a search for surface states (r2SCAN) gives beta-BiAsO4 (remark: may differ on a face or cut of like energy) a calculated band gap narrowing due to unoccupied surface states of 0.00 eV, a calculated extent of occupied surface states into the band gap of 0.00 eV and a calculated portion of the bandgap spanned by surface states of 0.00 eV.